DFT results

r²SCAN predicts that Cs1 Nb4 S4 Ta14 W16 (P4/mmm, No. 123) has a mass per unit volume of 14.41 g/cc, an energy above the lowest-energy combination of other phases of 40 meV/atom, a cohesive energy of the solid of 7.42 eV/atom and a density of states at the Fermi energy of 0.59 per eV per atom.
r²SCAN gives Ca1 Gd2 S6 Th1 (Pmn21, No. 31) a bulk modulus B0 of 80 GPa.
a learned potential, on a structure that the potential relaxed and DFT didn't gives Ca1 O7 Ti12 (P2/m, No. 10) a mean atomic volume of the structure optimised with a machine-learned potential and not with DFT of 13.21 Å^3/atom, an E_f (MLIP energy and geometry, not DFT-relaxed) of -1.992 eV/atom and a ML-potential decomposition energy (negative if stable, structure relaxed by the potential and not by DFT) of 97 meV/atom.
r²SCAN predicts that Pt1 Zr1 (P63/mmc, No. 194) has a bulk modulus B0 of 149 GPa.